DFT results

PBEsol ΔSCF on r2SCAN+rVV10 geometries predicts that a C atom (bonded to 3 H and C; one of 6 alike) of gaseous tris(diethylamido)aluminium (Al(NEt2)3) (in the isolated-molecule limit) (remark: its lab check passed, but lacked some of these elements) has a C 1s core ionization energy (vacuum-level reference, calibrated using one measured peak) of 290.12 eV and a C 1s binding energy shift relative to C bonded to 4 H in gas-phase CH<sub>4</sub> of -0.72 eV.

HSE06 ΔSCF on r2SCAN+rVV10 geometries predicts that a C atom (bonded to H and 2 C, and to Al of the surface) of intact adsorbed MgCp2 on amorphous Al<sub>2</sub>O<sub>3</sub> bearing 7.2 OH groups per square nanometer (surface concentration Γ = 0.90 nm⁻²) (remark: its lab check passed, but had no case like this; one small patch, and a learned potential made the glass; the surface is metastable, as it has a lower form; partly dissociated, with a bond stretched by over 18%; a bond of the surface opens) has a binding energy E<sub>b</sub> of the carbon 1s level with respect to the vacuum level of the surface without adsorbates (calibrated to one measured line) of 288.40 eV.

r2SCAN ΔSCF on r2SCAN+rVV10 geometries gives a C atom (in C8H11O2Si; bonded to 3 H and O; one of 2 alike) of reacted SiPh(OMe)3 (split into C8H11O2Si (on O) and CH3O (on Si)) on dehydrated amorphous SiO<sub>2</sub> surface exposing strained silicon atoms and bearing 1.4 free OH groups per square nanometer (surface concentration Γ = 0.69 nm⁻²) (remark: its lab check passed, but had no case like this; one small patch, and a learned potential made the glass; the surface is metastable, as it has a lower form; other products may be lower) a binding energy E<sub>b</sub> of the carbon 1s level with respect to the vacuum level of the surface without adsorbates (calibrated to one measured line) of 291.32 eV.

RPBE ΔSCF on r2SCAN+rVV10 geometries gives a C atom (in C8H13Pt; bonded to 3 H and C) of the adsorbed product of the step Pt(MeCp)Me3 → Pt(MeCp)Me2* + Me* on pristine Ir(111) (surface concentration Γ = 0.98 nm⁻²) (remark: its lab check passed, but had no case like this; the product may have lower forms) a C 1s core-level binding energy (CLBE, Fermi-level reference, aligned to one measured peak) of 284.39 eV.

PBEsol ΔSCF on r2SCAN+rVV10 geometries gives a C atom (bonded to O and 2 C) of intact adsorbed acetone on Ru(0001)-p(2×2)-O (θ = 1/4, hcp sites) (surface concentration Γ = 0.99 nm⁻²) a C 1s core-level binding energy (CLBE, Fermi-level reference, aligned to one measured peak) of 285.89 eV.

RPBE ΔSCF on r2SCAN+rVV10 geometries predicts that a C atom (in C2H5S; bonded to 2 H, C and S) of reacted EtSH (split into C2H5S (on Rh) and H (on Rh)) on pristine Rh(111) (surface concentration Γ = 1.01 nm⁻²) (remark: its lab check passed, but had no case like this; other products may be lower) has a C 1s core-level binding energy (CLBE, Fermi-level reference, aligned to one measured peak) of 284.90 eV.

r2SCAN ΔSCF on r2SCAN+rVV10 geometries predicts that a C atom (in C8H8O2Ru; bonded to H, 2 C and Ru; one of 4 alike) of reacted tricarbonyl(1,3-cyclohexadiene)ruthenium (split into C8H8O2Ru (on W) and CO (on W)) on pristine W(110) (surface concentration Γ = 0.88 nm⁻²) (remark: its lab check passed, but had no case like this; other products may be lower) has a C 1s core-level binding energy (CLBE, Fermi-level reference, aligned to one measured peak) of 283.68 eV.

r2SCAN ΔSCF on r2SCAN+rVV10 geometries gives a C atom (bonded to 2 H and 2 C; one of 2 alike) of gaseous (1,3-cyclohexadiene)(methylcyclopentadienyl)iridium (Ir(MeCp)(chd)) (in the isolated-molecule limit) (remark: its lab check passed, but lacked some of these elements) a C 1s core ionization energy (vacuum-level reference, calibrated using one measured peak) of 289.83 eV, a C 1s binding energy shift relative to C bonded to 4 H in gas-phase CH<sub>4</sub> of -1.01 eV, a C 1s CLS in the initial-state approximation, relative to C bonded to 4 H in an isolated CH<sub>4</sub> molecule of 0.17 eV and a final-state contribution to the C 1s core-level shift relative to C bonded to 4 H in gas-phase CH<sub>4</sub> of -1.18 eV.

r2SCAN ΔSCF on r2SCAN+rVV10 geometries gives a C atom (in C6H16NSi; bonded to H, 2 C and N; one of 2 alike) of reacted SiH3(NiPr2) (split into C6H16NSi (on Ga and O) and H (on Zn)) on bare non-crystalline InGaZnO<sub>4</sub> (surface concentration Γ = 0.86 nm⁻²) (remark: its lab check passed, but had no case like this; one small patch, and a learned potential made the glass; other products may be lower) a binding energy E<sub>b</sub> of the carbon 1s level with respect to the vacuum level of the surface without adsorbates (calibrated to one measured line) of 292.07 eV.

PBEsol ΔSCF on r2SCAN+rVV10 geometries predicts that a C atom (bonded to 4 Cl) of gaseous carbon tetrachloride (CCl4) (isolated molecule) has a C 1s core ionization energy (vacuum-level reference, calibrated using one measured peak) of 296.58 eV and a C 1s binding energy shift relative to C bonded to 4 H in gas-phase CH<sub>4</sub> of 5.74 eV.

RPBE ΔSCF on r2SCAN+rVV10 geometries predicts that a C atom (bonded to H and 2 C; one of 4 alike) of intact adsorbed MgCp2 on pristine Cu(111) (surface concentration Γ = 1.14 nm⁻²) (remark: its lab check passed, but had no case like this; partly dissociated, with a bond stretched by over 18%; at best metastable, as a reacted form is lower) has a C 1s core-level binding energy (CLBE, Fermi-level reference, aligned to one measured peak) of 283.79 eV.

PBEsol ΔSCF on r2SCAN+rVV10 geometries predicts that a C atom (bonded to H and 2 C; one of 2 alike) of intact adsorbed Pt(MeCp)Me3 on clean Si(100)-p(2×2) with buckled dimers (surface concentration Γ = 0.85 nm⁻²) (remark: its lab check passed, but had no case like this; partly dissociated, with a bond stretched by over 18%; at best metastable, as a reacted form is lower; less sure, as electrons probably drifted into a level that the hole pulls down) has a binding energy E<sub>b</sub> of the carbon 1s level with respect to the vacuum level of the surface without adsorbates (calibrated to one measured line) of 288.99 eV.

HSE06 ΔSCF on r2SCAN+rVV10 geometries predicts that a C atom (in C7H6O; bonded to H and 2 C; one of 5 alike) of reacted benzaldehyde (inserted into a surface Si-N bond) on amorphous Si<sub>3</sub>N<sub>4</sub> surface with 4.3 NH<sub>2</sub> and 4.3 NH groups per nm² (surface concentration Γ = 0.86 nm⁻²) (remark: its lab check passed, but had no case like this; one small patch, and a learned potential made the glass; the surface is metastable, as it has a lower form; other products may be lower) has a binding energy E<sub>b</sub> of the carbon 1s level with respect to the vacuum level of the surface without adsorbates (calibrated to one measured line) of 289.63 eV.

r2SCAN ΔSCF on r2SCAN+rVV10 geometries gives a C atom (bonded to H, C and S, and to Ni of the surface) of intact adsorbed thiophene on clean (010) face of orthorhombic NiSi (Pnma, shortest axis b) (surface concentration Γ = 0.89 nm⁻²) (remark: its lab check passed, but had no case like this; the thin slab distorts; the surface is metastable, as it has a lower form) a C 1s core-level binding energy (CLBE, Fermi-level reference, aligned to one measured peak) of 284.89 eV.

HSE06 ΔSCF on r2SCAN+rVV10 geometries gives a C atom (bonded to 3 H and Si; one of 3 alike) of intact adsorbed trimethyl(pyrrolidino)silane on amorphous HfO2 with 6.7 OH per nm² (coverage 0.84 per nm²) (remark: its lab check passed, but had no case like this; one small patch, and a learned potential made the glass) a binding energy E<sub>b</sub> of the carbon 1s level with respect to the vacuum level of the surface without adsorbates (calibrated to one measured line) of 289.11 eV.

PBEsol ΔSCF on r2SCAN+rVV10 geometries predicts that a C atom (in C5O5W; bonded to O and W; one of 5 alike) of reacted W(CO)6 (split into C5O5W (on Mo and O) and CO (on Mo)) on Mo(110), with half a layer of O in threefold hollows (2×1) (coverage 0.89 per nm²) (remark: its lab check passed, but had no case like this; other products may be lower) has a C 1s core-level binding energy (CLBE, Fermi-level reference, aligned to one measured peak) of 286.15 eV.